Simulation summary

In7Ga2Sn2 [C2/m] was studied in r2SCAN, where its spectral reflectance R(λ) at 450 nm equals 88 %, its spectral reflectance R(λ) at 550 nm equals 88 %, its spectral reflectance R(λ) at 633 nm equals 88 % and its spectral reflectance R(λ) at 650 nm equals 88 %.

Within r2SCAN+rVV10, NiBi3 [Pnma] is found to have a density of states at the Fermi energy of 0.46 per eV per atom.

Within r2SCAN, Ba2Hg3Pd7O14 [C2/m] is found to have an unscreened Drude plasma frequency ħω_p of 1.11 eV, a lowest principal unscreened plasma frequency of 0.52 eV, an energy of the lowest plasmon mode of 0.53 eV, an energy width of the transparent range above the plasmon of 0.39 eV, a solar-weighted absorptance of an optically thick sample of 69 % and a luminous transmittance T_lum for a 10 nm thin film of 46 %.

C32H28Br2N8O2 [P-1, no. 2] was studied in HSE06, where its calculated electronic band gap equals 3.56 eV.

Within r2SCAN, BaZnGe [P-6m2, no. 187] is found to have a ħω_p of 1.22 eV, a square root of the mean-square Fermi velocity of 2.43 ×10⁵ m/s, a bulk resistivity × electron mean free path of 122 ×10⁻¹⁶ Ω m², a minimum plasma frequency of 0.67 eV, a plasma frequency along the direction where it is highest of 1.41 eV and a resistivity scaling figure of merit ρλ for the best axis of 100 ×10⁻¹⁶ Ω m².

Within r2SCAN+rVV10, PaI5Br [Imm2] is found to have a spontaneous magnetization of 0.005 T and a spin polarization ratio at the Fermi level of 43 %.

Within r2SCAN, HfTiMnCo [F-43m, no. 216] is found to have a shear elastic modulus of 85.9 GPa, an elastic modulus (E) of 221 GPa, a Poisson's ratio (μ) of 0.28, a density ρ of 9.90 g cm⁻³, a B of 171 GPa and an elastic anisotropy (universal index) of 0.27.

Within r2SCAN+rVV10, RaCaAs2 [P-6m2, no. 187] is found to have a nearest-neighbour spacing d(As–As) of 2.51 Å, a shortest Ca–As bond length of 3.04 Å and a shortest Ra–As bond length of 3.43 Å.

SrTaO2N [Ama2, no. 40] was studied in r2SCAN shifted to the HSE06 gap, where its refractive index at 589 nm for light polarized along a equals 2.89, its refractive index for 589 nm light polarised parallel to the b-axis equals 2.74 and its refractive index along the c axis at 589 nm equals 2.32.

Ba2LaRhO6 [C2/m] was studied in r2SCAN, where its partial DOS of Ba 5d states at EF per eV and Ba atom equals 0.073, its partial DOS of La 5d states at EF per eV and La atom equals 0.11, its partial DOS of La 4f states at EF per eV and La atom equals 0.041, its partial DOS of Rh 4d states at EF per eV and Rh atom equals 2.01 and its partial DOS of O 2p states at EF per eV and O atom equals 0.24.

Within r2SCAN, Zr6CO2N3 [C2/m, no. 12] is found to have a number of 2p electrons per nitrogen atom in filled states of 4.1 and a DOS-weighted average of E − EF over occupied N 2p states of -5.63 eV.

Sr2Ca6RhPt [Fm-3m] was studied in r2SCAN, where its Vzz(Pt) equals 0.00 ×10²¹ V/m².